Task: estimate the DFT (r2SCAN) result for an O dopant on a F site (OF) (site 1 of 3) in monoclinic SrMnF5 in C2/c, monoclinic (1 in 20) (remark: not the ground state).
Answer: substitution energy 2.1 eV

Task: estimate the DFT (LDA) result for an Al dopant on an In site (AlIn) (4-fold site) in tetragonal In5S8 in I-4m2, tetragonal (1 in 10) (remark: doubtful: it includes the strain energy of another functional's geometry).
Answer: substitution energy -1.1 eV

Q: What does SCAN+rVV10 give for As substituting for Si (site 7 of 10) in SnGeSi10 in Pmm2 (1 in 20) (remark: doubtful: it includes the strain energy of another functional's geometry)?
A: The substitution energy is 0.5 eV.

Task: estimate the hybrid DFT (HSE06) result for a Bi dopant on a Ni site (BiNi) in monoclinic NiWO4 (nickel(II) tungstate) in P2/c, monoclinic (1 in 4) (remark: not the ground state).
Answer: substitution energy 3.2 eV

Task: estimate the DFT (PBEsol) result for an Al dopant on a Ge site (AlGe) (site 1 of 5) in monoclinic Ti4GaGe7 in C2, monoclinic (1 in 28).
Answer: substitution energy 0.1 eV

Q: What does vdW-DF3-opt2 give for a Si dopant on an As site (SiAs) (9-fold site) in hexagonal CaPd6As4 in P-6m2, hexagonal (1 in 12)?
A: The substitution energy is -1.0 eV.

Q: What does DFT (PBEsol) give for an In dopant on a Pd site (InPd) in tetragonal BaPdRhGe2 in I-4m2, tetragonal (1 in 5)?
A: The substitution energy is 1.6 eV.

Q: What does optB88-vdW give for a K dopant on a Sr site (KSr) in orthorhombic SrSnO3 (strontium stannate) in Imma, orthorhombic (1 in 6) (remark: doubtful: it includes the strain energy of another functional's geometry)?
A: The substitution energy is 4.8 eV.

Task: estimate the vdW-DF3-opt1 result for a Pb dopant on an As site (PbAs) in trigonal Y5As3 in P-31m, trigonal (1 in 18) (remark: doubtful: it includes the strain energy of another functional's geometry).
Answer: substitution energy 1.8 eV

Q: What does hybrid DFT (HSE06) give for a Sn dopant on an Al site (SnAl) in tetragonal CuZn2AlTe4 in I-42m, tetragonal (1 in 5)?
A: The substitution energy is 1.8 eV.

Task: estimate the HSE06+D3(BJ) result for an Ir dopant on a Si site (IrSi) in orthorhombic silicon diselenide in Ibam, orthorhombic (1 in 12).
Answer: substitution energy 2.9 eV

Q: What does DFT (PBEsol) give for a Mg dopant on a Ca site (MgCa) in tetragonal CaIrAl4Si2 in P4/mmm, tetragonal (1 in 4)?
A: The substitution energy is 2.0 eV.

Task: estimate the r²SCAN+D3(BJ)-ATM result for Ga substituting for Si (12-fold site) in Ti10Si7 in P-31m (1 in 14).
Answer: substitution energy 0.8 eV

Task: estimate the DFT (PBEsol) result for a Hf dopant on a Ti site (HfTi) (14-fold site) in trigonal Ti10Sn7 in P-31m, trigonal (1 in 20).
Answer: substitution energy 0.1 eV

Task: estimate the r²SCAN+SOC result for an In dopant on a Sn site (InSn) in tetragonal RuSn2 in I4/mcm, tetragonal (1 in 16) (remark: doubtful: it includes the strain energy of another functional's geometry).
Answer: substitution energy 0.1 eV

Task: estimate the DFT (PBEsol) result for a Hf dopant on a Ti site (HfTi) in tetragonal ordered TiIn0.5Ga0.5 in P4/mmm, tetragonal (1 in 16).
Answer: substitution energy 0.1 eV

Task: estimate the DFT (r2SCAN) result for a Cd dopant on a Ca site (CdCa) in trigonal Ca2Pd6As3 in P31m, trigonal (1 in 6).
Answer: substitution energy 2.7 eV

Q: What does DFT (r2SCAN) give for Ga substituting for Fe in FeAl6 in Cmcm (1 in 4)?
A: The substitution energy is 2.6 eV.

Q: What does DFT (PBEsol) give for Sb substituting for Bi in Ga2SnBi2 in I4/mmm (1 in 10)?
A: The substitution energy is 0.1 eV.

Task: estimate the r²SCAN-L result for an In dopant on a Sb site (InSb) in tetragonal Hf2Ti2BiSb in I4mm, tetragonal (1 in 5) (remark: doubtful: it includes the strain energy of another functional's geometry).
Answer: substitution energy 1.2 eV

Task: estimate the rMS-RPBEl result for a vanadium dopant on a Sn site in D019 Ti3Sn (1 in 6) (remark: doubtful: it includes the strain energy of another functional's geometry).
Answer: substitution energy 2.0 eV

Q: What does DFT (PBEsol) give for a Hf dopant on a Ti site (HfTi) (site 1 of 2) in rhombohedral Ti6NbMoC4 in R3m, rhombohedral (1 in 12)?
A: The substitution energy is 0.1 eV.

Task: estimate the vdW-DF3-opt1 result for a Sb dopant on a Si site (SbSi) in orthorhombic TaIrSi in Pnma, orthorhombic (1 in 8) (remark: doubtful: it includes the strain energy of another functional's geometry).
Answer: substitution energy 2.8 eV

Q: What does rMS-RPBEl give for a Zn dopant on a Si site (ZnSi) in B20 nickel monosilicide in P213, cubic (1 in 16) (remark: doubtful: it includes the strain energy of another functional's geometry)?
A: The substitution energy is -0.7 eV.